[rev-vdW-DF2] (111) face of bare iridium, ordered monolayer of the carboxylic acid C19H38O2 (R-COOH → RCOO* + ½ H2, R = octadecyl), coverage 4.49 molecules nm⁻², 2 per surface cell (remark: this kind of calculation missed its lab check; such tilts were far too large): mean tilt of the tails from the surface normal = 39 degrees
[rev-vdW-DF2] (111) face of bare copper, ordered monolayer of C6H6O (R-OH → RO* + ½ H2, R = phenyl), coverage 4.55 molecules nm⁻², 2 per surface cell (remark: this kind of calculation missed its lab check; such tilts were far too large): mean tilt of the tails from the surface normal = 3 degrees
[rev-vdW-DF2] (001) face of bare monoclinic WO3, ordered monolayer of the thiol C11H24OS (R-SH → RS* + H*, R = 11-hydroxyundecyl, H* on a surface anion), coverage 3.69 molecules nm⁻², 2 per surface cell (remark: this kind of calculation missed its lab check; such tilts were far too large; protons moved, so the layer isn't quite the equation's product): mean tilt of the tails from the surface normal = 49 degrees
[rev-vdW-DF2] bare anatase TiO2(101), ordered monolayer of the thiol C4H10S (R-SH → RS* + H*, R = butyl, H* on a surface anion), 3.45 molecules per nm², 2 per cell (remark: this kind of calculation missed its lab check; such tilts were far too large; protons moved, so the layer isn't quite the equation's product): mean tilt of the tails from the surface normal = 56 degrees
[rev-vdW-DF2] Si(111):H (1 H per topmost Si), ordered monolayer of the alkene C14H28 (Si-H* + R-CH=CH2 → Si-CH2CH2R*, R = dodecyl), coverage 5.21 molecules nm⁻², 2 per surface cell (remark: this kind of calculation missed its lab check; such tilts were far too large): mean tilt of the tails from the surface normal = 39 degrees
[rev-vdW-DF2] (110) face of bare tantalum, ordered monolayer of the phosphonic acid C8H19O3P (R-PO(OH)2 → RPO3H* + ½ H2, R = octyl), coverage 3.72 molecules nm⁻², 2 per surface cell (remark: this kind of calculation missed its lab check; such tilts were far too large): mean tilt of the tails from the surface normal = 50 degrees
[rev-vdW-DF2] (110) face of bare tungsten, ordered monolayer of the alkyne C8H6 (R-C≡CH → RCC* + ½ H2, R = phenyl), coverage 4.72 molecules nm⁻², 2 per surface cell (remark: this kind of calculation missed its lab check; such tilts were far too large): mean tilt of the tails from the surface normal = 10 degrees
[rev-vdW-DF2] (111) face of bare silver, ordered monolayer of the carboxylic acid C9H18O2 (R-COOH → RCOO* + ½ H2, R = octyl), coverage 5.56 molecules nm⁻², 2 per surface cell (remark: this kind of calculation missed its lab check; such tilts were far too large): mean tilt of the tails from the surface normal = 25.5 degrees
[rev-vdW-DF2] hydroxyl-terminated α-Al2O3(0001) (bridging OH, 15.3 nm⁻²), ordered monolayer of the silanetriol C12H12O3Si (O-H* + R-Si(OH)3 → O-Si(OH)2R* + H2O, R = biphenyl-4-yl), coverage 3.41 molecules nm⁻², 2 per surface cell (remark: this kind of calculation missed its lab check; such tilts were far too large; the silanes aren't cross-linked): mean tilt of the tails from the surface normal = 35.5 degrees
[rev-vdW-DF2] bare wurtzite ZnO(10-10), ordered monolayer of the phosphonic acid C7H9O3P (R-PO(OH)2 → RPO3H* + H*, R = benzyl, H* on a surface anion), coverage 2.39 molecules nm⁻², 2 per surface cell (remark: this kind of calculation missed its lab check; such tilts were far too large; protons moved, so the layer isn't quite the equation's product): mean tilt of the tails from the surface normal = 82.5 degrees
[rev-vdW-DF2] (0001) face of bare ruthenium, ordered monolayer of the carboxylic acid C12H24O2 (R-COOH → RCOO* + ½ H2, R = undecyl), coverage 4.54 molecules nm⁻², 2 per surface cell (remark: this kind of calculation missed its lab check; such tilts were far too large): mean tilt of the tails from the surface normal = 40 degrees
[rev-vdW-DF2] (0001) face of bare cobalt, ordered monolayer of the thiol C8H18S (R-SH → RS* + ½ H2, R = octyl), coverage 5.44 molecules nm⁻², 2 per surface cell (remark: this kind of calculation missed its lab check; such tilts were far too large): mean tilt of the tails from the surface normal = 23 degrees
[rev-vdW-DF2] unmodified TiN (100) surface, ordered monolayer of the amine C8H19N (R-NH2 → RNH2*, R = octyl), coverage 4.48 molecules nm⁻², 2 per surface cell (remark: this kind of calculation missed its lab check; such tilts were far too large): mean tilt of the tails from the surface normal = 34.5 degrees
[rev-vdW-DF2] dimerized Ge(100)-(2×1) with each dimer atom's dangling bond saturated by one H, ordered monolayer of the alkyne C8H6 (Ge-H* + R-C≡CH → Ge-CH=CHR*, R = phenyl), coverage 3.13 molecules nm⁻², 2 per surface cell (remark: this kind of calculation missed its lab check; such tilts were far too large): mean tilt of the tails from the surface normal = 29 degrees
[rev-vdW-DF2] (001) face of bare monoclinic HfO2, ordered monolayer of the carboxylic acid C7H6O2 (R-COOH → RCOO* + H*, R = phenyl, H* on a surface anion), coverage 3.79 molecules nm⁻², 2 per surface cell (remark: this kind of calculation missed its lab check; such tilts were far too large; includes a rearrangement of the surface): mean tilt of the tails from the surface normal = 30 degrees
[rev-vdW-DF2] 4H-SiC(0001), with one OH on each top Si atom, ordered monolayer of the silanetriol C8H20O3Si (O-H* + R-Si(OH)3 → O-Si(OH)2R* + H2O, R = octyl), 3.49 molecules per nm², 2 per cell (remark: this kind of calculation missed its lab check; on the hexagonally stacked one of this polytype's two terraces; such tilts were far too large; the silanes aren't cross-linked): mean tilt of the tails from the surface normal = 40 degrees
[rev-vdW-DF2] α-quartz SiO2(0001) with 9.7 geminal silanols per nm², ordered monolayer of the silanetriol C6H8O3Si (O-H* + R-Si(OH)3 → O-Si(OH)2R* + H2O, R = phenyl), 3.25 molecules per nm², 2 per cell (remark: this kind of calculation missed its lab check; such tilts were far too large; the silanes aren't cross-linked): mean tilt of the tails from the surface normal = 33.5 degrees